| Crystal | Case | Method | Remark | O 1s core-level shift (CLS) from the mean O binding energy in the pristine film [eV] |
|---|---|---|---|---|
| a-InGaZnO₄ model prepared by cooling at 270 K/ps | O atom (neighbours Ga at 1.81 Å (which has 4 O), In at 2.09 Å (6 O), In at 2.14 Å (6 O)), defect-free, melt-quenched sample 6 | LAK ΔSCF on r²SCAN geometries | not checked against measurements; a learned potential made the glass | -0.10 |